DFT results

Q: What does vdW-DF-cx give for Zr3Ge3N8 (space group #166)?
A: The hole effective mass (harmonic mean over directions) is 0.668 m_0.